Computed values

Formula  Symmetry  Case  Method  Remark  Result
monoclinic Mg₂PdAu₈ (1 1 0) surface  #12  thickness t = 7.8 Å  DFT-PBEsol  -  DOS near E_F (about ±0.2 eV) 0.319 states/eV per atom
tetragonal SrCuGe (1 1 0) surface  #109  thickness t = 7.6 Å  DFT-PBEsol  -  DOS near E_F (about ±0.2 eV) 0.663 states/eV per atom
monoclinic PtAg₃ (0 1 0) surface  #12  thickness t = 8.5 Å  r2SCAN+SOC  doubtful  DOS near E_F (about ±0.2 eV) 0.266 states/eV per atom
BaY₂Ag₃  -  (110) slab, roughly 8 angstroms thick, using the ordered phase's crystallographic axes  DFT-HSE06  -  DOS near E_F (about ±0.2 eV) 0.820 states/eV per atom
tetragonal ScV₂Ga₄ (1 0 1) surface  #139  thickness t = 16.0 Å  DFT-r2SCAN  -  DOS near E_F (about ±0.2 eV) 0.638 states/eV per atom
NiCu2Al  R3m  (11-20) surface, 5.2 Å film  DFT-PBEsol  -  DOS near E_F (about ±0.2 eV) 0.577 states/eV per atom
tetragonal Pd₃CuGa₂  #123  -  DFT-PBEsol  doubtful  DOS near E_F (about ±0.2 eV) 0.390 states/eV per atom
orthorhombic RhAs (1 0 0) surface  #62  thickness t = 5.6 Å  DFT-HSE06  -  DOS near E_F (about ±0.2 eV) 0.490 states/eV per atom
tetragonal HfCo₄Ge₆ (0 0 1) surface  #121  thickness t = 4.3 Å  DFT-PBEsol  -  DOS near E_F (about ±0.2 eV) 0.610 states/eV per atom
In6GaBi2  C2/m  -  r2SCAN+D4+SOC  -  DOS near E_F (about ±0.2 eV) 0.439 states/eV per atom
trigonal Ta₃TiC₂Sn₂ (112̄0) surface  #156  thickness t = 4.8 Å  DFT-HSE06  -  DOS near E_F (about ±0.2 eV) 0.239 states/eV per atom
LaScSe₂  -  (112̄0) slab, around 12 Å in thickness, indices relative to the ordered structure's axes, outermost La exchanged for Sm  DFT-PBEsol  -  DOS near E_F (about ±0.2 eV) 1.405 states/eV per atom; spin polarisation of the electronic states near the Fermi level 65.29 %; highest spin magnetic moment among all atomic sites 5.766 μB
tetragonal V₈Ir (1 1 0) surface  #139  thickness t = 6.3 Å  DFT-r2SCAN  -  DOS near E_F (about ±0.2 eV) 1.175 states/eV per atom
Ir2MnTe6  -  (010) film, about 8 Å thick (on the ordered crystal's own axes), with Nb for the outermost Ir  DFT-r2SCAN  -  DOS near E_F (about ±0.2 eV) 0.439 states/eV per atom; spin polarisation of the electronic states near the Fermi level 43.00 %; highest spin magnetic moment among all atomic sites 4.159 μB
monoclinic Hf₃Ti₂Se₈Te₂  #8  nanosheet, 2 monolayers  TASK  -  DOS near E_F (about ±0.2 eV) 0.167 states/eV per atom
tetragonal TaRh₂Al (1 0 0) surface  #139  thickness t = 8.1 Å  DFT (LDA)  -  DOS near E_F (about ±0.2 eV) 0.686 states/eV per atom